First-principles data

At the hybrid DFT (HSE06) level, Hf on Si's site next to Hf on Si's site in α-quartz SiO2 [P3221] (in its lowest form at each charge) (remark: the pair may not be bound; the supercell may bias an open shell's anisotropy; it may have changed its form; not checked against measurements) shows a (0/-1) charge transition level above the VBM at +2% biaxial strain in the (001) plane of 6.967 eV.
At the hybrid DFT (HSE06) level, a Ca dopant on an Al site paired with a Si dopant on an Al site in wurtzite aluminum nitride (lowest-energy configuration for each charge state) (remark: the spin is unsure; the pair may not be bound; a charge isn't stable at this strain; not checked against measurements) shows a (+2/+1) charge transition level above the VBM at +2% biaxial strain in the (001) plane of -0.122 eV.